DFT results

Formula  Symmetry  System  Method  Remark  Surface energy per unit area [J/m²]  experimental value
AlGaO3 (11-20) surface  R-3  film thickness 7.3 Å  PET-OMAD-S (machine-learned potential)  -  1.72  -
MgTe3Zn2 (100) surface  Imm2  film thickness 8.7 Å  WC  doubtful: it includes the strain energy of another functional's geometry  0.38  -
RuB2 (ruthenium diboride)  Pmmn  (100) surface, film thickness 5.7 Å  DFT (PBE)  doubtful: it includes the strain energy of another functional's geometry  2.55  -
Heusler TiCo2Mn  Fm-3m  (110) surface, 6.2 Å film  PW91  doubtful: it includes the strain energy of another functional's geometry  2.18  -
anti-CdI2-type ditantalum carbide (10-10) surface  -  film thickness 13.4 Å  DFT (PBEsol)  -  3.96  -
AuPb4Rh (100) surface  I422  film thickness 13.9 Å  DFT (PBE)  doubtful: it includes the strain energy of another functional's geometry  0.33  -
GeSiTaTi (010) surface  Cm  film thickness 3.6 Å  PET-MAD-S 1.6 (machine-learned potential)  -  1.81  -
HfTiGe2Si2  F222  (110) surface, 10.9 Å film  DFT (PBEsol)  doubtful: it includes the strain energy of another functional's geometry  2.10  -
EuGe2-type CaSi2  P-3m1  (11-20) surface, 3.9 Å film  DFT-LDA  doubtful: it includes the strain energy of another functional's geometry  1.08  -
monoclinic lanthanum orthotantalate (001) surface  -  film thickness 7.6 Å  PET-OMat-S (machine-learned potential)  -  0.77  -
beta-elemental tin (100) surface  I4_1/amd  film thickness 11.9 Å  DFT (PBE)  -  0.38  Sn (I41/amd): mean surface energy = 0.685 J/m² (solid-vapour, at the melting point)
Hf3Ge2  P4/mbm  (100) surface, 14.2 Å film  PET-OMat-S (machine-learned potential)  -  2.08  -